Calculated properties

[DFT-r2SCAN] tetragonal ZnBiCl₄ (P4/nnc): volume per atom = 28.5 Å3/atom
[HSEsol] rhombohedral InYNHS₂ (R3̄m): volume per atom = 18.0 Å3/atom
[DFT-r2SCAN] hexagonal Zr₃NaO₂N₂ (P6₃/mmc): volume per atom = 12.2 Å3/atom
[r²SCAN+rVV10] Be2Si2C3 (P42/nmc): volume per atom = 8.8 Å3/atom
[DFT-r2SCAN] hexagonal Ni₅Co (P6̄m2): volume per atom = 10.6 Å3/atom
[DFT-r2SCAN] Zr5Co4 (I-43m): volume per atom = 17.2 Å3/atom
[DFT-HSE06] rhombohedral Sc₄Sr₃O₉ (R3): volume per atom = 13.7 Å3/atom
[r²SCAN+U] trigonal MnCaTeO₆ (P312): volume per atom = 12.4 Å3/atom